Computed values

| Crystal | Symmetry | Case | Functional | Remark | Axial hyperfine parameter b of ⁹¹Zr (defined by A∥ = a + 2b) [MHz] |
|---|---|---|---|---|---|
| monoclinic ZrO2 | - | substitutional Al impurity at the Zr site paired with a substitutional Al impurity at the Zr site, charge -1, spin 1/2, about C1 symmetry, nucleus: Zr with 7 O at 2.03 to 2.33 Å, 2.22 Å from the atom with the most spin | HSE06 | this charge is never the stable one; the isotropic part lacks core polarization | -1.57 |
| ordered Hf0.5Zr0.5O2 | Pc | substitutional La impurity at the Hf site paired with a substitutional Ta impurity at the Hf site, polar orthorhombic phase, Hf and Zr in alternate (001) planes, charge -1, spin 1/2, about C1 symmetry, nucleus: Zr with 7 O at 2.04 to 2.26 Å, 3.45 Å from the atom with the most spin | DD-PBE0 on HSE06 geometries | hardly checked against measurements for such a metal; the isotropic part lacks core polarization | -0.48 |